* amorphous InGaZnO₄ quenched at 3 K/ps, Ga atom (bonded to 4 O; 2.90 Å from the defect) at an O vacancy holding one H (charge -1; as H on metal; the missing O was bonded to 2 In, 1 Ga and 1 Zn; nearest metals Zn at 1.7 Å, Ga at 1.7 Å, In at 2.0 Å, In at 2.3 Å and Zn at 3.2 Å): r²SCAN (remark: not checked against measurements; a learned potential made the glass; it may ionize in a larger cell; metals trap two of the electrons, and in HSE06 such forms are almost never as stable as charge +1; without the cell's charged background, about 0.2 eV higher per unit of positive charge; with the core hole its sign may differ) initial-state ΔBE(Ga 1s) vs. the Ga mean in the defect-free film -0.29 eV, initial-state Ga 1s core-level binding energy shift relative to the same atom in the defect-free structure -0.29 eV